Computed values

NiMo$_6$Te$_6$ in C2/m, No. 12 by r2SCAN+rVV10 => density 7.33 g/cm³, energy above competing phases 34 meV/atom, cohesive energy 4.51 eV/atom, states at Fermi level 0.26 per eV per atom
TiGe$_3$ in I4/mmm, No. 139 by r²SCAN => density 6.52 g/cm³, energy above competing phases 368 meV/atom, cohesive energy 4.04 eV/atom, states at Fermi level 0.59 per eV per atom
MgSc2S4 in C2/m by PBEsol => density 3.10 g/cm³, energy above competing phases 33 meV/atom
BaBiSnF7 in P212121 by r2SCAN+rVV10 => density 6.19 g/cm³, energy above competing phases 10 meV/atom, cohesive energy 4.54 eV/atom
BiRuTaO$_7$ in P$\bar{1}$, No. 2 by r2SCAN+rVV10 => density 7.40 g/cm³, cohesive energy 5.53 eV/atom
BaCu in P6$_3$/mmc, No. 194 by r²SCAN => density 4.65 g/cm³, cohesive energy 3.01 eV/atom, states at Fermi level 0.53 per eV per atom
BiS$_2$ in C2/m, No. 12 by r2SCAN+rVV10 => density 6.30 g/cm³, cohesive energy 3.27 eV/atom
BiScS$_2$ in C2/c, No. 15 by r2SCAN+rVV10 => density 5.41 g/cm³, energy above competing phases 41 meV/atom, cohesive energy 4.65 eV/atom, states at Fermi level 0.13 per eV per atom
AuNbSbTe4 in Amm2 by r2SCAN+rVV10 => density 7.59 g/cm³, energy above competing phases 55 meV/atom, cohesive energy 3.59 eV/atom, states at Fermi level 0.32 per eV per atom
GeNbO4 in Cc by r²SCAN => density 5.38 g/cm³, energy above competing phases 52 meV/atom, cohesive energy 5.93 eV/atom
Be2(BO3)(NO3) in Ama2 by r2SCAN+rVV10 => density 2.16 g/cm³, cohesive energy 5.57 eV/atom
CuFeO2 in Pna21 by r2SCAN+U => density 5.27 g/cm³; vs observed: CuFeO2 (delafossite, R-3m): density = 5.41 g/cm³